First-principles data

## MoO2I2 + H2O2 → MoO2(OOH)I + HI protolysis transition state in the gas phase, singlet reaction channel
ωB97X-D3(BJ) results
incipient H–I bond distance: 1.82 Å
Mayer bond order of the incipient H···I bond: 0.60